Simulation summary

Compound & Symmetry & Case & Theory & Remark & Result \\
\hline
Al3P2As & P-4m2 & neutral Al vacancy (site 2 of 4), 48-atom cell, from the pure elements & r2SCAN meta-GGA & doubtful: the cell, or its vacuum, may be too small for this result & defect formation energy 4.65 eV \\
In4AlPSb4 & Imm2 & - & MACE-MPA-0 (machine-learned potential) & - & ΔHf -0.14 eV per atom \\